DFT results

formula, system, functional, remark, result
near-interfacial O_i defect in an a-HfO2/a-Al2O3 stack, "in amorphous HfO2, 5.8 Å away from interface 1, relaxed coordination 3 × Hf + 1 × O in charge state +2 and 4 × Hf in charge state -2", r2SCAN, one site in one model; a metastable level in HSE06; the glass itself may hold the carrier; includes a wider rearrangement of the stack; the defect moves or rebonds away from this site; not converged with the cell's size; its depth differs with its charge; the same calculation in HSE06 missed its lab check, "trap energy ET − EV for the 0/-1 transition, with respect to the a-HfO2 valence band 0.66 eV; trap energy ET − EV for the -1/-2 transition, with respect to the a-HfO2 valence band 0.31 eV"
O vacancy with added N near the amorphous HfO2/amorphous SiO2 interface (model 2), "a-HfO2 side of interface 1, d = 1.0 Å", r2SCAN, one site in one model; includes a wider rearrangement of the stack; an unsure charge correction; the same calculation in HSE06 missed its lab check, "trap energy ET − EV for the +5/+4 transition, with respect to the a-HfO2 valence band 0.55 eV; trap energy ET − EV for the +4/+2 transition, with respect to the a-HfO2 valence band 1.03 eV; trap energy ET − EV for the +4/0 transition, with respect to the a-HfO2 valence band 1.06 eV"